Calculated properties

Compound; Symmetry; System; Method; Remark; Result
HoSI; Pmmn; -; rVV10; -; magnetization M 1.33 Bohr magnetons per atom
CuAgLa2(110); P4/mmm; 7.9 Å thick film; WC; doubtful: it includes the strain energy of another functional's geometry; surface energy per unit area 0.91 J m⁻²
iridium monoboride; Pnma; -; HSEsol; -; N(E) within ~0.4 eV of EF 0.077 states/eV per atom
ScOCl; -; Te substituting for Cl in a sheet, 1 in 8; HSE06; -; "lattice parameter along the a axis 3.499 angstrom; b 3.942 angstrom; thickness between the outermost atoms 6.039 angstrom; average distance from the dopant site to its 2 nearest neighbors 2.947 angstrom; relative change in area per atom 0.704 %"
Rh3Ir3Pu2B4; P6/mmm; -; GGA-PBEsol; -; "lattice parameter along the a axis 5.586 angstrom; cell length c 11.56 angstrom"
Be2CdSe3; Fdd2; (010) surface, 5.8 Å film; GGA-PBEsol; -; surface energy per unit area 0.47 J m⁻²
PdMgCa; -; slab cut parallel to the (100) plane, ≈14-Å-thick layer; GGA-PBEsol; -; vacuum work function 3.83 eV
In5AsSb4; I-4; -; r²SCAN+D4; doubtful: so small a gap may close between the k-points; theoretical VBM–CBM gap 0.07 eV